First-principles data

hydroxylated (001) surface of monoclinic HfO₂ with 7.6 bridging OH groups per nm², surface O atom (bonded to Hf, and to Hf of the adsorbate; 0.7 Å above the adsorbate-free surface's top heavy atom) beside the adsorbed product of the step O-H* + (O)2HfCl2* → (O)3HfCl* + HCl (earlier: HfCl4 binds at O-H and loses Cl as HCl, then the grafted group loses Cl as HCl to another O-H), coverage 0.95 × 10¹⁴ cm⁻² by r2SCAN ΔSCF on r2SCAN+rVV10 geometries (remark: its lab check passed, but had no case like this; the product may have lower forms) -> O 1s BE (vs. E_vac of the adsorbate-free surface, one-point calibration to experiment) 534.42 eV, O 1s binding energy shift relative to the substrate peak -0.88 eV, initial-state component of the O 1s binding energy shift with respect to the substrate line -0.98 eV, final-state component of the O 1s CLS (referenced to the substrate line) 0.10 eV
hydroxylated α-quartz SiO₂(101̄0) with 7.6 vicinal silanol groups per nm², surface O atom (bonded to H and Si, and to Hf of the adsorbate; donating an H bond to O; level with the adsorbate-free surface's top heavy atom) beside intact adsorbed HfCl4, coverage 0.76 × 10¹⁴ cm⁻² by HSE06 ΔSCF on r2SCAN+rVV10 geometries (remark: its lab check passed, but had no case like this) -> O 1s BE (vs. E_vac of the adsorbate-free surface, one-point calibration to experiment) 538.81 eV, O 1s binding energy shift relative to the substrate peak 0.72 eV
hydroxylated (001) surface of monoclinic ZrO₂ with 7.5 bridging OH groups per nm², surface O atom (bonded to H and 2 Zr, and to Al of the adsorbate; 0.1 Å above the adsorbate-free surface's top heavy atom) beside the adsorbed product of the step O-H* + AlMe2Cl → O-AlMeCl* + CH4, coverage 0.93 × 10¹⁴ cm⁻² by PBEsol ΔSCF on r2SCAN+rVV10 geometries (remark: its lab check passed, but had no case like this; the product may have lower forms) -> O 1s BE (vs. E_vac of the adsorbate-free surface, one-point calibration to experiment) 537.14 eV, O 1s binding energy shift relative to the substrate peak 2.01 eV
hydroxylated wurtzite ZnO(10-10), with 3.0 terminal OH, 3.0 bridging OH and 3.0 H2O per nm², surface O atom (bonded to H and Zn, and to Zn of the adsorbate; accepting an H bond from O; 0.1 Å above the adsorbate-free surface's top heavy atom) beside the adsorbed product of the step O-H* + ZnEt2 → O-ZnEt* + C2H6, coverage 0.75 per nm² by r2SCAN ΔSCF on r2SCAN+rVV10 geometries (remark: its lab check passed, but had no case like this; the product may have lower forms) -> O 1s BE (vs. E_vac of the adsorbate-free surface, one-point calibration to experiment) 536.90 eV, O 1s binding energy shift relative to the substrate peak 1.95 eV, initial-state component of the O 1s binding energy shift with respect to the substrate line 0.67 eV, final-state component of the O 1s CLS (referenced to the substrate line) 1.28 eV